Computed values

When SiF4 (I-43m, No. 217) is calculated with optB86b-vdW, the theoretical band gap is 7.8 eV. We ran r2SCAN+rVV10 on PuSI (Pmmn, No. 59) and found that its density is 6.22 g/cm³, its energy above competing phases is 42 meV/atom and its cohesive energy is 4.53 eV/atom. When KB2O3F (P-3, No. 147) is calculated with DFT-r2SCAN, the theoretical band gap is 6.1 eV. When HfGeTe3 (R-3, No. 148) is calculated with a learned potential, which relaxed it where DFT didn't, the volume, as a learned potential alone relaxes it is 29.94 Å³ per atom, the formation energy, as a learned potential alone relaxes it is -0.498 eV per atom and the energy above rivals, as a learned potential alone relaxes it is 145 meV per atom.